Task: estimate the HSE06@PBE result for the ε-In2S3 (0001) surface (thickness t = 5.9 Å).
Answer: ionization energy 6.50 eV